First-principles data

Crystal, System, Method, Remark, Result
adsorbate-free Ru(0001), "surface Ru atom (bonded to 9 Ru, and to O of the adsorbate; 0.1 Å above the adsorbate-free surface's top heavy atom; one of 5 alike) beside reacted O3 (split into 3 × O (on Ru)), coverage 0.99 per nm²", r²SCAN ΔSCF on r²SCAN+rVV10 geometries, other products may be lower, ruthenium 3d5/2 electron binding energy below the Fermi level after calibration against a single experimental peak 279.96 eV; Ru 3d5/2 core-level shift with respect to the substrate line -0.03 eV; initial-state contribution to the Ru 3d5/2 core-level shift relative to the substrate peak 0.05 eV; relaxation contribution to the Ru 3d5/2 chemical shift with respect to the substrate peak -0.08 eV
bare RuAl (110) substrate, "surface Ru atom (bonded to 6 Al and 4 Ru, and to 2 C and Ni of the adsorbate; 0.2 Å above the adsorbate-free surface's top heavy atom; one of 2 alike) beside intact adsorbed NiCp2, coverage 1.00 per nm²", RPBE ΔSCF on r²SCAN+rVV10 geometries, "its lab check passed, but had no case like this; partly dissociated, with a bond stretched by over 18%; its calibration, in a metal, may not carry over", ruthenium 3d5/2 electron binding energy below the Fermi level after calibration against a single experimental peak 279.07 eV